Task: estimate the r²SCAN result for In$_2$Zr$_4$BN [P$\bar{3}$m1, no. 164].
Answer: In-site V$_{zz}$ -26.5 ×10²¹ V/m², EFG asymmetry parameter η at the In site 0.00, magnitude of the In quadrupole coupling constant 495 MHz, max. NQR freq. (In) 82.4 MHz, B-site V$_{zz}$ 0.19 ×10²¹ V/m² and EFG asymmetry parameter η at the B site 0.00

Q: What does r²SCAN give for InBeTlF$_4$ [P2$_1$/m, no. 11]?
A: The In-site V$_{zz}$ is -9.72 ×10²¹ V/m², the EFG asymmetry parameter η at the In site is 0.36, the magnitude of the In quadrupole coupling constant is 181 MHz and the max. NQR freq. (In) is 29.9 MHz.

Task: estimate the r²SCAN result for Ru$_5$Sc$_4$Y [P4/mmm, no. 123].
Answer: Y-site V$_{zz}$ -4.22 ×10²¹ V/m² and EFG asymmetry parameter η at the Y site 0.00

Q: What does r2SCAN+U give for MnMgF$_4$ [C2/c, no. 15]?
A: The Mg-site V$_{zz}$ is -0.98 ×10²¹ V/m², the EFG asymmetry parameter η at the Mg site is 0.45, the magnitude of the Mg quadrupole coupling constant is 4.73 MHz, the max. NQR freq. (Mg) is 1.37 MHz, the Mn-site V$_{zz}$ is -3.11 ×10²¹ V/m² and the EFG asymmetry parameter η at the Mn site is 0.29.

Task: estimate the r2SCAN+U+rVV10 result for LiMnCl4 [P-1].
Answer: Li-site V$_{zz}$ -0.034 ×10²¹ V/m², EFG asymmetry parameter η at the Li site 0.63, magnitude of the Li quadrupole coupling constant 0.033 MHz, max. NQR freq. (Li) 0.018 MHz, Mn-site V$_{zz}$ -0.72 ×10²¹ V/m² and EFG asymmetry parameter η at the Mn site 0.38

Q: What does r2SCAN+rVV10 give for Bi$_2$MgEuRb$_2$ [P$\bar{4}$m2, no. 115]?
A: The Bi-site V$_{zz}$ is -49.9 ×10²¹ V/m², the EFG asymmetry parameter η at the Bi site is 0.63, the magnitude of the Bi quadrupole coupling constant is 509 MHz and the max. NQR freq. (Bi) is 82.1 MHz.

Q: What does r²SCAN give for cubic double perovskite Sr2CdWO6 [Fm-3m]?
A: The Sr-site V$_{zz}$ is 0.00 ×10²¹ V/m², the Cd-site V$_{zz}$ is 0.00 ×10²¹ V/m², the W-site V$_{zz}$ is 0.00 ×10²¹ V/m², the O-site V$_{zz}$ is 1.49 ×10²¹ V/m², the EFG asymmetry parameter η at the O site is 0.00 and the magnitude of the O quadrupole coupling constant is 0.922 MHz.

Q: What does r²SCAN give for RuCu2Al3 [P4/mmm]?
A: The Ru-site V$_{zz}$ is 4.62 ×10²¹ V/m², the EFG asymmetry parameter η at the Ru site is 0.00, the magnitude of the Ru quadrupole coupling constant is 51.4 MHz, the max. NQR freq. (Ru) is 15.4 MHz, the Cu-site V$_{zz}$ is -3.33 ×10²¹ V/m² and the EFG asymmetry parameter η at the Cu site is 0.00.

Q: What does r2SCAN+rVV10 give for RbK2VSe4 [I-42m]?
A: The Se-site V$_{zz}$ is 5.26 ×10²¹ V/m² and the EFG asymmetry parameter η at the Se site is 0.04.

Task: estimate the r²SCAN result for niobium(IV) oxide [P2$_1$/c, no. 14].
Answer: Nb-site V$_{zz}$ -6.69 ×10²¹ V/m², EFG asymmetry parameter η at the Nb site 0.28, magnitude of the Nb quadrupole coupling constant 51.7 MHz and max. NQR freq. (Nb) 8.57 MHz

Q: What does r²SCAN give for Zn$_2$Pt$_9$Mo [P4/mmm, no. 123]?
A: The Mo-site V$_{zz}$ is 1.22 ×10²¹ V/m², the EFG asymmetry parameter η at the Mo site is 0.00, the magnitude of the Mo quadrupole coupling constant is 0.646 MHz, the max. NQR freq. (Mo) is 0.194 MHz, the Zn-site V$_{zz}$ is 0.44 ×10²¹ V/m² and the EFG asymmetry parameter η at the Zn site is 0.00.

Q: What does r²SCAN give for Zr$_5$MgSb$_3$ [P6$_3$/mcm, no. 193]?
A: The Mg-site V$_{zz}$ is -1.26 ×10²¹ V/m², the EFG asymmetry parameter η at the Mg site is 0.00, the magnitude of the Mg quadrupole coupling constant is 6.07 MHz, the max. NQR freq. (Mg) is 1.82 MHz, the Sb-site V$_{zz}$ is -3.31 ×10²¹ V/m² and the EFG asymmetry parameter η at the Sb site is 0.47.